Computed values

We ran r2SCAN on SrRu2As2(101) surface (space group I4/mmm, No. 139) (outermost layer As, subsurface Ru) and found that its specific surface energy is 1.4 J/m^2.
When MgInAlF6(2-1-14) surface (space group P312, No. 149) (outermost layer MgInAlF6, subsurface MgInAlF6) is calculated with r2SCAN, the specific surface energy is 0.3 J/m^2.